Computed values

## amorphous SiO₂ with 4.1 OH/nm², band of the Si-O stretch of OH bonded to Si (mixed with the motion of the slab's own bonds; the lower in wavenumber of 2 such; 2 modes per cell) at the reacting site after the step O-H* + O-HfCl3* → (O)2HfCl2* + HCl (earlier: HfCl4 binds at O-H and loses Cl as HCl), 1.5 nm² supercell
rev-vdW-DF2 results
remark: such values missed their lab check in r2SCAN+rVV10; one small patch, and a learned potential made the glass; the product may have lower forms
intensity-weighted harmonic frequency ΣI_iω_i/ΣI_i: 931 cm⁻¹

## HfZrO₄ (Pc), Hᵢ defect, polar orthorhombic phase, Hf and Zr in alternate (001) planes, charge -1, C1 symmetry, local vibrational mode: the highest of 3
r²SCAN results
harmonic vibrational frequency: 1564 cm⁻¹
harmonic vibrational frequency (96-site supercell, single k-point): 1562 cm⁻¹
ω_harm (defect H → D): 1118 cm⁻¹

## otherwise hydrogen-covered silicon (110) face, band of the Si-H stretch of SiH bonded to three Si (one mode per cell) at the reacting site after the step SiH3* → SiH* + H2(g) (at two bonded surface atoms (Si-SiH3 and Si-H)), 1.3 nm² supercell
r2SCAN+rVV10 results
remark: the product may have lower forms
harmonic frequency: 2160 cm⁻¹
band position with Morse anharmonic correction: 2081 cm⁻¹
harmonic wavenumber after deuteration (H → D): 1553 cm⁻¹

## (0001) surface of β-Si₃N₄ bearing 6.0 NH₂ and 6.0 NH per square nanometer, band of the rock of CH3 bonded to Si (mixed with the bend of NH bonded to two Si; the 3rd highest in wavenumber of 3 such; 2 modes per cell) at the reacting site after the step N-H* + SiMe3Cl → N-SiMe3* + HCl, 1.5 nm² supercell
rev-vdW-DF2 results
remark: such values missed their lab check in r2SCAN+rVV10; the product may have lower forms; less sure, as it couples to atoms that were held
intensity-weighted harmonic frequency ΣI_iω_i/ΣI_i: 673 cm⁻¹

## alpha-Al₂O₃, Hᵢ–Oᵢ complex, charge -1, C1 symmetry, local vibrational mode: the 2nd highest of 5, a bend or wag of H across its bond to O
RPBE at r2SCAN's lattice results
harmonic vibrational frequency (80-site supercell, single k-point): 1256 cm⁻¹

## gaseous AsI3⁻, doublet, anion of: arsenic triiodide
ωB97X-D3(BJ) results
harmonic normal-mode frequency no. 1 of 6 counted from the lowest: 30 cm⁻¹
harmonic normal-mode frequency no. 2 of 6 counted from the lowest: 58 cm⁻¹
harmonic normal-mode frequency no. 3 of 6 counted from the lowest: 62 cm⁻¹
harmonic normal-mode frequency no. 4 of 6 counted from the lowest: 135 cm⁻¹
harmonic normal-mode frequency no. 5 of 6 counted from the lowest: 146 cm⁻¹
harmonic normal-mode frequency no. 6 of 6 counted from the lowest: 252 cm⁻¹

## 4H-SiC(0001), with one OH on each top Si atom, band of the umbrella of CH3 bonded to Si (3 modes per cell) at the reacting site after the step O-H* + SiMe3(NMe2) → O-SiMe3* + HNMe2, 1.0 nm² cell
r2SCAN+rVV10 results
remark: an idealized termination; the product may have lower forms
intensity-weighted harmonic frequency ΣI_iω_i/ΣI_i: 1266 cm⁻¹
harmonic wavenumber after deuteration (H → D): 1002 cm⁻¹

## wurtzite GaN, B(Ga)–Hᵢ complex, charge +1, Cs symmetry, local vibrational mode: the 2nd highest of 13
RPBE at r2SCAN's lattice results
harmonic vibrational frequency: 958 cm⁻¹